DFT results

Formula, Space group, System, Theory, Remark, Result, observed
RhAu8, I4/mmm, -, HSE06, -, electronic DOS in a window of about ±0.2 eV centered on the Fermi energy 0.337 states/eV per atom, -
Ag5BiTe6(010), C2/m, slab thickness = 18.6 Å, PBEsol, -, electronic DOS in a window of about ±0.2 eV centered on the Fermi energy 0.558 states/eV per atom, -
VPt14Ni, P4/mmm, "neutral Pt vacancy (site 2 of 5), supercell of 32 atoms", r²SCAN, doubtful, total magnetization of the cell 6.966 μB, -
ZrPt4HgAu3, Fmm2, -, r²SCAN, -, electronic DOS in a window of about ±0.4 eV centered on the Fermi energy 0.357 states/eV per atom, -
B4PAs2Sb(11-20), R3m, slab thickness = 8.5 Å, HISS+SOC, -, calculated energy gap 1.26 eV, -
TlBr2I, P63/mmc, "Te on the I site, 1 in every 8 substituted", LDA, -, ΔE_sub 1.24 eV, -
orthorhombic silicon diphosphide, Pnma, "free-standing 2D crystal, 3-layer", LDA, -, electron effective mass 0.24 m0, -
Ba2AuSb, P4/mmm, "neutral interstitial Sb, supercell of 32 atoms", vdW-DF2, -, electronic DOS in a window of about ±0.4 eV centered on the Fermi energy 0.441 states/eV per atom, -
plutonium monosilicide(001), Pnma, slab thickness = 8.4 Å, PBEsol, doubtful: the result may have an error that comes from the set-up or the analysis, largest atomic spin magnetic moment 5.136 μB, -
ordered InP0.375As0.5Sb0.125, R3m, -, HISS, -, calculated HOMO-LUMO energy gap ΔEHL 0.055 eV, -
Sr4Ag, I4/m, -, PBEsol, -, minimum optical phonon frequency ω_min at the Γ point (imaginary modes negative) 38.13 1/cm, -
Sc4N2Se3(010), C2/m, slab thickness = 5.5 Å, r²SCAN+SOC, doubtful: it includes the strain energy of another functional's geometry, surface formation energy 1.25 J/m², -
Cr3Pt2Au3, Cmmm, -, PBEsol+DMFT, not the ground state, maximum PM-phase persistent d-shell moment 4.320 μB; largest instantaneous d-electron local moment 4.408 μB, -
Co2AuTe4, I41/amd, "Br substituting for Te, 1 in 16", r²SCAN, -, ΔE_sub 0.12 eV, -
Ti4FeNi(010), Cmmm, slab thickness = 14.3 Å, LDA, -, electronic DOS in a window of about ±0.2 eV centered on the Fermi energy 1.551 states/eV per atom; largest atomic spin magnetic moment 0.000 μB, -
ordered PbS0.25Se0.75(010), C2/m, slab thickness = 4.3 Å, SCAN, -, EA 3.17 eV, -
Rb2ZrCl4Br2(010), C2/m, slab thickness = 3.6 Å, optPBE-vdW, -, valence band maximum below the vacuum level 6.90 eV, -
Sc6ZrSe8, I4/mmm, "neutral interstitial Zr, 30-atom host supercell, chemical potentials taken from the elemental phases", r²SCAN, doubtful, E_f 0.61 eV, -
MnSnNi6, Fm-3m, -, PBEsol, -, mixing enthalpy with respect to Pm-3m MnNi3 and Pm-3m SnNi3 42.80 meV per atom; νH 0.305; longitudinal sound velocity vl (polycrystalline) 5.712 km s⁻¹; polycrystalline shear wave velocity 3.023 km s⁻¹; ΘD (elastic) 443.6 K, -
NbMoS3Se, -, "Br on the Se site in a sheet, 1 in every 6 substituted", r²SCAN+SOC, doubtful, WF 5.76 eV, -
ScTaPd6, P4/mmm, -, SevenNet-0 (machine-learned potential), -, mean atomic volume 15.8 Å3/atom, -
ordered YCu4Al1.5Ga0.5, P-4m2, -, r²SCAN, -, mean atomic volume 14.7 Å3/atom, -
MgHf4InC2, P-6m2, "Sn on the In site, 1 in every 4 substituted", r²SCAN, -, electronic DOS in a window of about ±0.4 eV centered on the Fermi energy 0.414 states/eV per atom, -
La6Al2O, Fm-3m, "neutral La vacancy, supercell of 36 atoms", PBEsol, -, electronic DOS in a window of about ±0.4 eV centered on the Fermi energy 1.084 states/eV per atom, -
VSnSe4, C2/m, -, EV93, -, magnetization M 0.17 μB per atom, -
Sn3O4, Pbam, "neutral Sn vacancy (6-fold site), 42-atom cell", r²SCAN, -, calculated maximum gap around the Fermi energy 0.916 eV; calculated HOMO-LUMO energy gap ΔEHL 0.000 eV, Sn3O4 (phase not stated): optical gap 2.62 eV (hydrothermally grown microspheres)
TiV6Mn2(100), C2/m, slab thickness = 13.2 Å, r²SCAN, -, WF 4.12 eV, -
Fe3CoPtNi3, Fmmm, -, EAM (force field), -, GH 50.69 GPa; E_VRH 138.1 GPa; νH 0.363, -
NbSe5, Cmcm, "free-standing 2D crystal, 3-layer", r²SCAN+D3(BJ), -, energy of cleavage 0.34 J/m², -
Nb4AgSnC2(11-20), P-6m2, slab thickness = 4.8 Å, r²SCAN, -, average distance from each atom to its closest neighbor 2.268 Å; slab thickness d between the centres of the outermost atoms 4.015 Å; shortest interatomic contact 2.037 Å, -
Ga4Al3AsSb6, Cm, -, r²SCAN, -, calculated HOMO-LUMO energy gap ΔEHL 0.000 eV, -
Ba2Ag2NiO2Se2, I4/mmm, "S on the Se site, 1 in every 8 substituted", r²SCAN, -, unit-cell parameter a 4.180 Å; cell length c 20.30 Å; mean dopant–neighbour distance over the 4 closest atoms 2.649 Å; relative change in mean atomic volume -0.602 %, -